According to r²SCAN, RbPdH$_{2}$ (space group Cmcm) has a ħω_p of 2.93 eV, an RMS Fermi velocity of 6.84 ×10⁵ m/s, a product of resistivity and mean free path of 43.3 ×10⁻¹⁶ Ω m², a ħω_p,min of 0.75 eV, a largest principal plasma frequency of 4.84 eV and a ρ$_{0λ}$ along the best axis of 17.2 ×10⁻¹⁶ Ω m².

According to r²SCAN, Hf$_{8}$Pd$_{3}$In (space group P4/mmm) has a ħω_p of 3.66 eV, an RMS Fermi velocity of 3.88 ×10⁵ m/s, a product of resistivity and mean free path of 15.3 ×10⁻¹⁶ Ω m², a ħω_p,min of 2.80 eV, a largest principal plasma frequency of 4.02 eV and a ρ$_{0λ}$ along the best axis of 12.5 ×10⁻¹⁶ Ω m².

According to r²SCAN, Ca$_{6}$MgNi (space group R-3m) has a ħω_p of 3.00 eV, an RMS Fermi velocity of 4.53 ×10⁵ m/s, a product of resistivity and mean free path of 26.3 ×10⁻¹⁶ Ω m², a ħω_p,min of 2.87 eV, a largest principal plasma frequency of 3.26 eV and a ρ$_{0λ}$ along the best axis of 23.0 ×10⁻¹⁶ Ω m².

At the r²SCAN level, Ta$_{4}$Zn$_{3}$ (space group P6/mmm) shows a ħω_p of 4.07 eV, an RMS Fermi velocity of 5.22 ×10⁵ m/s, a product of resistivity and mean free path of 17.0 ×10⁻¹⁶ Ω m², a ħω_p,min of 3.44 eV, a largest principal plasma frequency of 5.09 eV and a ρ$_{0λ}$ along the best axis of 12.2 ×10⁻¹⁶ Ω m².

At the r²SCAN level, Pd$_{5}$Pb$_{3}$ (space group C2/c) shows a ħω_p of 3.37 eV, an RMS Fermi velocity of 3.80 ×10⁵ m/s, a product of resistivity and mean free path of 18.1 ×10⁻¹⁶ Ω m², a ħω_p,min of 3.21 eV, a largest principal plasma frequency of 3.49 eV and a ρ$_{0λ}$ along the best axis of 17.3 ×10⁻¹⁶ Ω m².

According to r²SCAN, Au$_{2}$In$_{3}$Ga$_{9}$ (space group Immm) has a ħω_p of 5.88 eV, an RMS Fermi velocity of 8.88 ×10⁵ m/s, a product of resistivity and mean free path of 13.5 ×10⁻¹⁶ Ω m², a ħω_p,min of 5.49 eV, a largest principal plasma frequency of 6.53 eV and a ρ$_{0λ}$ along the best axis of 11.5 ×10⁻¹⁶ Ω m².

According to r²SCAN, Ca$_{2}$AuZn$_{5}$ (space group Cmcm) has a ħω_p of 4.34 eV, an RMS Fermi velocity of 5.76 ×10⁵ m/s, a product of resistivity and mean free path of 16.4 ×10⁻¹⁶ Ω m², a ħω_p,min of 3.44 eV, a largest principal plasma frequency of 4.74 eV and a ρ$_{0λ}$ along the best axis of 14.0 ×10⁻¹⁶ Ω m².

At the r²SCAN level, SrAu$_{4}$Zn$_{2}$Al (space group R-3m) shows a ħω_p of 5.86 eV, an RMS Fermi velocity of 8.51 ×10⁵ m/s, a product of resistivity and mean free path of 13.3 ×10⁻¹⁶ Ω m², a ħω_p,min of 3.51 eV, a largest principal plasma frequency of 6.74 eV and a ρ$_{0λ}$ along the best axis of 10.7 ×10⁻¹⁶ Ω m².

At the r²SCAN level, YPdIn$_{2}$ (space group Cmcm) shows a ħω_p of 3.77 eV, an RMS Fermi velocity of 5.48 ×10⁵ m/s, a product of resistivity and mean free path of 20.2 ×10⁻¹⁶ Ω m², a ħω_p,min of 3.07 eV, a largest principal plasma frequency of 4.37 eV and a ρ$_{0λ}$ along the best axis of 15.3 ×10⁻¹⁶ Ω m².

At the r²SCAN level, SrInGa (space group Imm2) shows a ħω_p of 2.50 eV, an RMS Fermi velocity of 5.54 ×10⁵ m/s, a product of resistivity and mean free path of 47.2 ×10⁻¹⁶ Ω m², a ħω_p,min of 2.25 eV, a largest principal plasma frequency of 2.92 eV and a ρ$_{0λ}$ along the best axis of 35.6 ×10⁻¹⁶ Ω m².

At the r²SCAN level, Ni2ZnGa (space group Fm-3m) shows a ħω_p of 7.02 eV, an RMS Fermi velocity of 6.62 ×10⁵ m/s and a product of resistivity and mean free path of 6.80 ×10⁻¹⁶ Ω m².

At the r²SCAN level, Sc$_{2}$MgTiO (space group P4/mmm) shows a ħω_p of 1.88 eV, an RMS Fermi velocity of 2.50 ×10⁵ m/s, a product of resistivity and mean free path of 36.6 ×10⁻¹⁶ Ω m², a ħω_p,min of 1.76 eV, a largest principal plasma frequency of 1.95 eV and a ρ$_{0λ}$ along the best axis of 36.1 ×10⁻¹⁶ Ω m².

According to r²SCAN, Cs2AgF4 (space group I4/mmm) has a ħω_p of 1.68 eV, an RMS Fermi velocity of 4.47 ×10⁵ m/s, a product of resistivity and mean free path of 80.5 ×10⁻¹⁶ Ω m², a ħω_p,min of 0.10 eV, a largest principal plasma frequency of 2.06 eV and a ρ$_{0λ}$ along the best axis of 53.7 ×10⁻¹⁶ Ω m².

According to r²SCAN, LaAu$_{9}$Zn$_{3}$ (space group C2/m) has a ħω_p of 4.85 eV, an RMS Fermi velocity of 7.01 ×10⁵ m/s, a product of resistivity and mean free path of 15.5 ×10⁻¹⁶ Ω m², a ħω_p,min of 4.57 eV, a largest principal plasma frequency of 5.02 eV and a ρ$_{0λ}$ along the best axis of 14.6 ×10⁻¹⁶ Ω m².

According to r²SCAN, Sr$_{2}$MgPd$_{2}$ (space group C2/m) has a ħω_p of 3.16 eV, an RMS Fermi velocity of 4.79 ×10⁵ m/s, a product of resistivity and mean free path of 25.4 ×10⁻¹⁶ Ω m², a ħω_p,min of 2.91 eV, a largest principal plasma frequency of 3.58 eV and a ρ$_{0λ}$ along the best axis of 22.1 ×10⁻¹⁶ Ω m².

At the r²SCAN level, NbPd$_{9}$Ga$_{2}$ (space group P4/mmm) shows a ħω_p of 2.91 eV, an RMS Fermi velocity of 3.48 ×10⁵ m/s, a product of resistivity and mean free path of 23.5 ×10⁻¹⁶ Ω m², a ħω_p,min of 2.36 eV, a largest principal plasma frequency of 3.15 eV and a ρ$_{0λ}$ along the best axis of 21.1 ×10⁻¹⁶ Ω m².

At the r²SCAN level, Mn3C (space group Pnma) shows a ħω_p of 2.40 eV, an RMS Fermi velocity of 2.17 ×10⁵ m/s, a product of resistivity and mean free path of 20.1 ×10⁻¹⁶ Ω m², a ħω_p,min of 2.32 eV, a largest principal plasma frequency of 2.49 eV and a ρ$_{0λ}$ along the best axis of 19.6 ×10⁻¹⁶ Ω m².

At the r²SCAN level, La$_{2}$PdO$_{5}$ (space group I4/m) shows a ħω_p of 1.26 eV, an RMS Fermi velocity of 1.49 ×10⁵ m/s, a product of resistivity and mean free path of 63.2 ×10⁻¹⁶ Ω m², a ħω_p,min of 0.64 eV, a largest principal plasma frequency of 1.98 eV and a ρ$_{0λ}$ along the best axis of 33.1 ×10⁻¹⁶ Ω m².

According to r²SCAN, CrMnFe$_{6}$ (space group R-3m) has a ħω_p of 3.50 eV, an RMS Fermi velocity of 2.70 ×10⁵ m/s, a product of resistivity and mean free path of 12.5 ×10⁻¹⁶ Ω m², a ħω_p,min of 3.17 eV, a largest principal plasma frequency of 3.65 eV and a ρ$_{0λ}$ along the best axis of 12.1 ×10⁻¹⁶ Ω m².

According to r²SCAN, YPt$_{2}$In$_{2}$ (space group P-3m1) has a ħω_p of 4.88 eV, an RMS Fermi velocity of 8.60 ×10⁵ m/s, a product of resistivity and mean free path of 18.2 ×10⁻¹⁶ Ω m², a ħω_p,min of 4.29 eV, a largest principal plasma frequency of 5.88 eV and a ρ$_{0λ}$ along the best axis of 12.2 ×10⁻¹⁶ Ω m².

According to r²SCAN, Ti$_{4}$Rh$_{7}$Ge$_{6}$ (space group Im-3m) has a ħω_p of 1.92 eV, an RMS Fermi velocity of 2.55 ×10⁵ m/s and a product of resistivity and mean free path of 35.6 ×10⁻¹⁶ Ω m².

At the r²SCAN level, Ti$_{5}$AuIn$_{4}$ (space group P4/mmm) shows a ħω_p of 3.23 eV, an RMS Fermi velocity of 3.66 ×10⁵ m/s, a product of resistivity and mean free path of 18.8 ×10⁻¹⁶ Ω m², a ħω_p,min of 0.88 eV, a largest principal plasma frequency of 3.90 eV and a ρ$_{0λ}$ along the best axis of 12.9 ×10⁻¹⁶ Ω m².

According to r²SCAN, CaYPdCu (space group Amm2) has a ħω_p of 4.19 eV, an RMS Fermi velocity of 4.90 ×10⁵ m/s, a product of resistivity and mean free path of 15.0 ×10⁻¹⁶ Ω m², a ħω_p,min of 3.39 eV, a largest principal plasma frequency of 4.79 eV and a ρ$_{0λ}$ along the best axis of 12.4 ×10⁻¹⁶ Ω m².

According to r²SCAN, EuMnH$_{5}$ (space group Pnma) has a ħω_p of 0.65 eV, an RMS Fermi velocity of 1.40 ×10⁵ m/s, a product of resistivity and mean free path of 247 ×10⁻¹⁶ Ω m², a ħω_p,min of 0.56 eV, a largest principal plasma frequency of 0.76 eV and a ρ$_{0λ}$ along the best axis of 204 ×10⁻¹⁶ Ω m².